Computed values

crystal & symmetry & functional & result \\
\hline
CaZrIr$_2$ & No. 123 & r²SCAN & free-carrier plasma energy without interband screening 5.28 eV; minimum unscreened plasma energy over polarizations 4.95 eV; lowest plasmon frequency 12.34 eV; localized surface plasmon resonance quality factor −ε$_1$/ε$_2$ at 633 nm 0.37; solar absorptivity of the opaque material 40 %; visible light transmittance of a 10 nm film 36 % \\
Zr$_6$CoP$_2$ & No. 189 & r²SCAN & free-carrier plasma energy without interband screening 3.19 eV; minimum unscreened plasma energy over polarizations 2.30 eV; lowest plasmon frequency 17.99 eV; localized surface plasmon resonance quality factor −ε$_1$/ε$_2$ at 633 nm 0.02; solar absorptivity of the opaque material 42 %; visible light transmittance of a 10 nm film 22 % \\
LaNi$_4$CuGa$_2$ & No. 166 & r²SCAN & free-carrier plasma energy without interband screening 4.41 eV; minimum unscreened plasma energy over polarizations 3.63 eV; lowest plasmon frequency 13.49 eV; localized surface plasmon resonance quality factor −ε$_1$/ε$_2$ at 633 nm 0.45; solar absorptivity of the opaque material 35 %; visible light transmittance of a 10 nm film 27 % \\
LaIrSi & No. 194 & r²SCAN & free-carrier plasma energy without interband screening 4.30 eV; minimum unscreened plasma energy over polarizations 3.44 eV; lowest plasmon frequency 14.76 eV; localized surface plasmon resonance quality factor −ε$_1$/ε$_2$ at 633 nm 0.01; solar absorptivity of the opaque material 42 %; visible light transmittance of a 10 nm film 34 % \\
La$_2$MgPd$_4$Sb$_3$ & No. 115 & r²SCAN & free-carrier plasma energy without interband screening 3.58 eV; minimum unscreened plasma energy over polarizations 2.89 eV; lowest plasmon frequency 12.57 eV; solar absorptivity of the opaque material 49 %; visible light transmittance of a 10 nm film 33 %; spectral width of the hyperbolic regime 0.00 eV \\
Ta$_3$AlC$_2$ & No. 194 & r²SCAN & free-carrier plasma energy without interband screening 1.79 eV; minimum unscreened plasma energy over polarizations 1.59 eV; lowest plasmon frequency 22.52 eV; solar absorptivity of the opaque material 44 %; visible light transmittance of a 10 nm film 12 %; spectral width of the hyperbolic regime 0.00 eV \\
Sc$_2$Zr & No. 63 & r²SCAN & free-carrier plasma energy without interband screening 2.88 eV; minimum unscreened plasma energy over polarizations 2.09 eV; lowest plasmon frequency 8.18 eV; localized surface plasmon resonance quality factor −ε$_1$/ε$_2$ at 633 nm 0.04; solar absorptivity of the opaque material 43 %; visible light transmittance of a 10 nm film 21 % \\
Ba$_2$Au$_4$In$_3$Sb & No. 115 & r²SCAN & free-carrier plasma energy without interband screening 3.61 eV; minimum unscreened plasma energy over polarizations 2.12 eV; lowest plasmon frequency 10.08 eV; localized surface plasmon resonance quality factor −ε$_1$/ε$_2$ at 633 nm 0.54; solar absorptivity of the opaque material 36 %; visible light transmittance of a 10 nm film 29 % \\
Ti$_3$VGa$_2$ & No. 164 & r²SCAN & free-carrier plasma energy without interband screening 2.36 eV; minimum unscreened plasma energy over polarizations 2.04 eV; lowest plasmon frequency 17.56 eV; solar absorptivity of the opaque material 46 %; visible light transmittance of a 10 nm film 18 %; spectral width of the hyperbolic regime 0.00 eV \\
La3Pd2Au3 & Cmcm & r²SCAN & free-carrier plasma energy without interband screening 2.80 eV; minimum unscreened plasma energy over polarizations 1.96 eV; lowest plasmon frequency 11.29 eV; localized surface plasmon resonance quality factor −ε$_1$/ε$_2$ at 633 nm 0.23; solar absorptivity of the opaque material 44 %; visible light transmittance of a 10 nm film 36 % \\
InGa5 & P4/mmm & r²SCAN & free-carrier plasma energy without interband screening 11.15 eV; minimum unscreened plasma energy over polarizations 10.25 eV; lowest plasmon frequency 13.06 eV; localized surface plasmon resonance quality factor −ε$_1$/ε$_2$ at 633 nm 3.3; solar absorptivity of the opaque material 7 %; visible light transmittance of a 10 nm film 9 % \\
BaIrAl2 & R-3m & r²SCAN & free-carrier plasma energy without interband screening 4.76 eV; minimum unscreened plasma energy over polarizations 1.88 eV; lowest plasmon frequency 3.47 eV; transparency window width above the plasmon energy 0.00 eV; localized surface plasmon resonance quality factor −ε$_1$/ε$_2$ at 633 nm 0.20; solar absorptivity of the opaque material 47 % \\